DFT results

- tetragonal DyNbO4: r²SCAN shifted to the HSE06 gap refractive index at 589 nm (across c) 2.16, refractive index at 589 nm (along c) 2.07
- FeBr2·4H2O in P21/c: r²SCAN+U+rVV10 nearest neighbours (O–H) 0.97 Å, nearest neighbours (Fe–O) 2.07 Å, nearest neighbours (H–Br) 2.29 Å